Task: estimate the Meep, on r²SCAN result for NbNi<sub>2</sub>Zn in No. 194.
Answer: wire-grid PER at 365 nm 35.4 dB and WGP transmission T (λ = 365 nm) 67 %

Q: What does Meep, on r²SCAN give for Mo<sub>4</sub>Al<sub>3</sub>Ge<sub>5</sub> in No. 1 (gap: HSE06, wavelength: 365, period: 100, width: 30, height: 150)?
A: The wire-grid PER at 365 nm is 57.2 dB and the WGP transmission T (λ = 365 nm) is 58 %.

Task: estimate the Meep, on r²SCAN+rVV10 result for Re2C in P63/mmc.
Answer: wire-grid PER at 365 nm 29.3 dB and WGP transmission T (λ = 365 nm) 65 %

Task: estimate the an index that was given by hand result for ScZrCoNiAs<sub>2</sub> in No. 160 (gap: HSE06, wavelength: 365, period: 100, width: 30, height: 150) (remark: a lower bound, with an index that was given by hand).
Answer: wire-grid PER at 365 nm 67.6 dB

Task: estimate the Meep, on r²SCAN result for SrBi6S4 in R-3m.
Answer: wire-grid PER at 365 nm 48.0 dB and WGP transmission T (λ = 365 nm) 60 %

Q: What does Meep, on r²SCAN with the gap of HSE06 give for half-Heusler ScNiSb in No. 216?
A: The wire-grid PER at 365 nm is 39.1 dB and the WGP transmission T (λ = 365 nm) is 62 %.

Task: estimate the Meep, on r²SCAN with the gap of G₀W₀@r²SCAN result for TlPb<sub>2</sub>LaSnSe<sub>5</sub> in No. 160 (gap: G0W0, wavelength: 365, period: 100, width: 30, height: 150).
Answer: wire-grid PER at 365 nm 54.4 dB and WGP transmission T (λ = 365 nm) 56 %

Q: What does Meep, on r²SCAN give for MnCoP<sub>4</sub> in No. 18?
A: The wire-grid PER at 365 nm is 52.4 dB and the WGP transmission T (λ = 365 nm) is 54 %.

Q: What does Meep, on r²SCAN+U give for CaCoRh<sub>2</sub>O<sub>5</sub> in No. 63 (gap: own, wavelength: 365, period: 100, width: 30, height: 150)?
A: The wire-grid PER at 365 nm is 18.2 dB and the WGP transmission T (λ = 365 nm) is 70 %.

Task: estimate the Meep, on r²SCAN result for CuGe3Si in P-3m1 (gap: HSE06, wavelength: 365, period: 100, width: 30, height: 150).
Answer: wire-grid PER at 365 nm 55.4 dB and WGP transmission T (λ = 365 nm) 56 %